r²SCAN+rVV10 run on YMoN3 (C2/c) finished: bulk modulus = 73 GPa
G0W0 from r²SCAN (with r²SCAN's spin-orbit coupling added) run on BiInTeO6 (P-31c) finished: theoretical least direct gap by G0W0 with spin-orbit coupling = 3.82 eV, theoretical excess of the least direct gap over the band gap by G0W0 with spin-orbit coupling = 0.34 eV